TlKI2 (#166), Pb_Tl defect, site fraction 1/7 by MS-PBEl (remark: doubtful: it includes the strain energy of another functional's geometry) → substitution energy 1.94 eV
nickel (Ni), Pb_Ni defect, site fraction 1/27 by DFT (LDA) → density of states N(E) averaged over approximately E_F ± 0.4 eV 1.618 states/eV per atom, degree of spin polarisation around E_F -52.13 %, highest spin magnetic moment among all atomic sites 0.616 Bohr magnetons